When tetragonal C5NbSi4 in No. 82 is calculated with PBEsol, the lowest optical phonon frequency at Γ (imaginary shown as negative) is 153.9 cm-1. When tetragonal Ba-Mg-Al compound BaMgAl3 in No. 119 (+2% uniaxial strain along [100]) is calculated with SevenNet-l3i5 (machine-learned potential), the lowest optical phonon frequency at Γ (imaginary shown as negative) is 82.93 cm-1. We ran PBEsol on tetragonal Mn-Au compound MnAu2 in No. 139 and found that its lowest optical phonon frequency at Γ (imaginary shown as negative) is 115.0 cm-1. We ran AM05 on rock salt zirconium(III) nitride (+6.75% shear strain between [001] and [110]) and found that its lowest optical phonon frequency at Γ (imaginary shown as negative) is 488.1 cm-1. We ran r2SCAN on orthorhombic GeLi2Se3 in No. 44 and found that its lowest optical phonon frequency at Γ (imaginary shown as negative) is 51.08 cm-1. When rhombohedral Cl3Si in No. 148 (at 4 GPa) is calculated with HSE06+D3, the lowest optical phonon frequency at Γ (imaginary shown as negative) is 50.01 cm-1. When KAg3ZrSe4 in P-43m (+1.6% uniaxial strain along [110]) is calculated with PET-OMat-S (machine-learned potential), the lowest optical phonon frequency at Γ (imaginary shown as negative) is 38.46 cm-1. When AuGaSe2O8 in C2/m is calculated with MACE-MPA-0 (machine-learned potential) (remark: doubtful: it relaxed to a cell whose proportions differ from the given one's by over 8%), the lowest optical phonon frequency at Γ (imaginary shown as negative) is -83.30 cm-1. We ran PBEsol on rhombohedral AlAsCdSe in No. 160 and found that its lowest optical phonon frequency at Γ (imaginary shown as negative) is 48.37 cm-1. When Fr4Na4Te3Se in I4mm (+3% uniaxial strain along [110]) is calculated with PBEsol, the lowest optical phonon frequency at Γ (imaginary shown as negative) is 26.26 cm-1. We ran GAM on hexagonal CsAlSi (cesium aluminum silicide) in No. 187 and found that its lowest optical phonon frequency at Γ (imaginary shown as negative) is 58.44 cm-1. When 3C-carborundum in No. 216 (+0.5% biaxial strain in the (111) plane) is calculated with CAM-B3LYP, the lowest optical phonon frequency at Γ (imaginary shown as negative) is 808.4 cm-1.